{"formula": "amorphous In-Ga-Zn oxide (In:Ga:Zn = 3:1:2)", "case": "Ga atom (bonded to 4 O at 1.82 to 1.88 Å) (the lower in coupling of 2 such), defect-free, quenched sample 2", "xc": "r2SCAN with semicore states", "remark": "such values missed their lab check; a learned potential made the glass", "quadrupole coupling C_Q of ⁷¹Ga [MHz]": 12.5}
{"formula": "the gas-phase ion-pair formation e⁻ + AsH(vinyl) → AsH⁻ + C2H3⁺ + e⁻", "xc": "ωB97M-V//ωB97X-D3(BJ)", "remark": "not checked against measurements", "thermochemical threshold energy at 0 K [eV]": 10.43}
{"formula": "amorphous Al2O3 bearing 7.2 OH groups per square nanometer", "case": "surface O atom (bonded to 2 Al, and to O of the adsorbate; 3.3 Å below the adsorbate-free surface's top heavy atom) beside adsorbed atomic O, coverage 0.90 × 10¹⁴ cm⁻²", "xc": "r2SCAN+rVV10", "remark": "one small patch, and a learned potential made the glass; the surface is metastable, as it has a lower form; at best metastable, as a reacted form is lower; a bond of the surface opens", "bond length O-Al [Å]": 1.80, "bond length O-O (to the adsorbate) [Å]": 1.49}
{"formula": "amorphous TiO2 surface bearing 4.1 OH groups per nm²", "case": "reaction O-H* + Hf(NMe2)4 → O-Hf(NMe2)3* + HNMe2 (Hf(NMe2)4 = tetrakis(dimethylamido)hafnium) at a full inhibitor layer of aniline (bound by aniline + OH* → C6H6N* + H2O; 2.7 per nm²), cell footprint 1.46 nm², gas pressure set to 10 Pa", "xc": "transition-state theory on HSE06-D3(BJ)//r2SCAN+rVV10", "remark": "not checked against measurements; a surface atom is drawn up, over an unknown barrier; one patch of a glass that a learned potential made; with estimated vibrations", "log10 of the reverse rate constant in s⁻¹ (250 °C)": 4.8, "Arrhenius activation energy of desorption of the gaseous product (250 °C) [eV]": 1.40, "log10 of the rate constant of desorption of the gaseous product in s⁻¹ (250 °C)": 4.5}